Calculated properties

According to r2SCAN, monoclinic sodium calcium oxide (NaCa5O6) [C2/m] has a Fermi-level density of states of 0.63 per eV per atom. According to r2SCAN, tetragonal zirconium platinum germanide (Zr2Pt9Ge) [P4/mmm] has a Fermi-level density of states of 0.22 per eV per atom. At the r2SCAN level, rhombohedral titanium cobalt silicide (Ti2Co3Si2) [R3m] shows a Fermi-level density of states of 0.50 per eV per atom. According to r2SCAN+rVV10, In2SnBi [P4mm] has a Fermi-level density of states of 0.51 per eV per atom.